First-principles data

We ran HSE06@PBE on the (100) surface of Ca4Bi2O in I4/mmm (9.4 Å film) and found that its ionisation energy is 3.3 eV.